* diffusion of the interstitial B along the Σ5 (310)[001] symmetric tilt grain boundary in fluorite NiSi2: r2SCAN meta-GGA (remark: not checked against measurements; some host atoms leave their sites in the lowest form) segregation energy relative to the same defect in bulk NiSi2 (negative = favourable) -3.37 eV